First-principles data

Calculations on CuCrTe2 (P-4m2) (+2% uniaxial strain along [100]) with DFT (PBEsol) yield an average DOS within approximately ±0.2 eV of the Fermi level of 0.485 states/eV per atom, a spin polarization near the Fermi level of 99.59 %, a maximum spin magnetic moment on a single atom of 3.152 μB, a strain energy of 1.122 meV atom⁻¹ and a uniaxial stress (+ tensile, − compressive) of 0.693 GPa.